With LAK, we obtain for a Br atom occupying a Te lattice site (Br_Te) in ordered MgTe₀.₅Se₀.₅ (space group P4̄m2) (1/8 substitution) (remark: doubtful: it includes the strain energy of another functional's geometry) a substitution energy E_sub of 0.86 eV. With r²SCAN+D4, we obtain for a Cu atom occupying a Li lattice site (Cu_Li) in β-LiAl (1/16 substitution) a substitution energy E_sub of 0.59 eV. Calculations on a Cu atom occupying a Mg lattice site (Cu_Mg) in ordered Mg₀.₅Cd₀.₅S₀.₅Se₀.₅ (space group P3m1) (1/9 substitution) with PBEsol (remark: doubtful) yield a substitution energy E_sub of 3.05 eV. Calculations on a Sc atom occupying an In lattice site (Sc_In) in ordered In₀.₅Al₀.₅N (space group P3m1) (1/9 substitution) with PET-OMAD-S+D3(BJ) (machine-learned potential) yield a substitution energy E_sub of -3.60 eV. With PBEsol, we obtain for a Sb atom occupying a Pb lattice site (Sb_Pb) in Ba₂PbHfO₆ (space group Fm3̄m) (1/4 substitution) a substitution energy E_sub of -1.22 eV. Calculations on an Al atom occupying a Si lattice site (Al_Si) (site 1 of 2) in ordered Ge₀.₂₅Si₀.₇₅O₂ (space group P2/m) (1/12 substitution) with PBE yield a substitution energy E_sub of 0.37 eV. Calculations on a Sn atom occupying a Nb lattice site (Sn_Nb) in Zr₃NbC₄ (space group R3̄m) (1/4 substitution) with r²SCAN yield a substitution energy E_sub of 5.37 eV. With PET-MAD-S 1.6 (machine-learned potential), we obtain for an In atom occupying a Si lattice site (In_Si) in Si₄Ge₃C (space group P4̄3m) (1/16 substitution) a substitution energy E_sub of 0.55 eV. With PBE+D3(BJ), we obtain for an I atom occupying a Se lattice site (I_Se) (next to 1 Mo and 2 W) in TaWMo₂Se₈ (space group Pmm2) (1/16 substitution) a substitution energy E_sub of 0.80 eV. With PBE+D3(BJ), we obtain for a Hg atom occupying an Al lattice site (Hg_Al) in ordered LiIn₀.₅Al₀.₅Se₂ (space group I4̄) (1/4 substitution) (remark: doubtful: it includes the strain energy of another functional's geometry) a substitution energy E_sub of 2.89 eV. Calculations on B substituting for C in tetragonal LaC2 (space group I4/mmm) (1 in 16) with r²SCAN yield a substitution energy E_sub of 0.85 eV. With r²SCAN, we obtain for an Au atom occupying a Pd lattice site (Au_Pd) (site 2 of 3) in Y₃Pd₄ (space group R3̄) (1/16 substitution) a substitution energy E_sub of 0.15 eV. Calculations on a N atom occupying an O lattice site (N_O) (site 1 of 2) in ordered NaTa₀.₅Nb₀.₅O₃ (space group R3) (1/18 substitution) with PBEsol (remark: doubtful: it includes the strain energy of another functional's geometry) yield a substitution energy E_sub of 5.09 eV. Calculations on Mg substituting for Ga in In2GaAlSb4 (space group P-4m2) (1 in 4) with TPSS (remark: doubtful: it includes the strain energy of another functional's geometry) yield a substitution energy E_sub of -0.01 eV. With PET-MAD-S 1.6 (machine-learned potential), we obtain for a Bi atom occupying a S lattice site (Bi_S) (site 1 of 3) in TaMoS₃Se (space group P3m1) (1/12 substitution) (remark: doubtful: it includes the strain energy of another functional's geometry) a substitution energy E_sub of 2.73 eV. Calculations on S substituting for N (site 2 of 4) in Sc5AlN6 (space group P2/m) (1 in 12) with PBEsol yield a substitution energy E_sub of 1.58 eV. With rev-vdW-DF2, we obtain for a Sb atom occupying a Ge lattice site (Sb_Ge) in B20 RhGe (space group P2₁3) (1/16 substitution) (remark: doubtful: it includes the strain energy of another functional's geometry) a substitution energy E_sub of 0.76 eV. Calculations on an As atom occupying a S lattice site (As_S) (next to 3 In) in ordered In₀.₂₅Ga₀.₇₅Se₀.₅S₀.₅ (space group P3m1) (1/8 substitution) with PET-OMat-S+D3(BJ) (machine-learned potential) yield a substitution energy E_sub of 2.03 eV. Calculations on a Hf atom occupying a Sc lattice site (Hf_Sc) in LiSc₂Ga₂ (space group P4/mbm) (1/12 substitution) with PBE yield a substitution energy E_sub of 0.33 eV. Calculations on P substituting for As (site 1 of 2) in Ga2Al2As3Sb (space group C2) (1 in 12) with PBEsol yield a substitution energy E_sub of -0.19 eV. Calculations on a S atom occupying a N lattice site (S_N) (next to 3 Mo and 3 Nb) in NbMo₃C₂N₂ (space group P3m1) (1-in-8 doping, with +1.2% equibiaxial strain parallel to (0001)) with r²SCAN yield a substitution energy E_sub of 1.48 eV. Calculations on As substituting for C (site 4 of 6) in TaSiC2 (space group P3m1) (1 in 18) with PET-OMAD-S (machine-learned potential) yield a substitution energy E_sub of 0.15 eV. Calculations on a Zn atom occupying a Ni lattice site (Zn_Ni) in LaNiBN (space group P4/nmm) (1/8 substitution) with r²SCAN (remark: doubtful: it includes the strain energy of another functional's geometry) yield a substitution energy E_sub of 1.11 eV. With rev-vdW-DF2, we obtain for a Bi atom occupying a Te lattice site (Bi_Te) (site 3 of 4) in ordered W₀.₅Mo₀.₅SeTe (space group P3m1) (1/12 substitution) a substitution energy E_sub of 1.51 eV.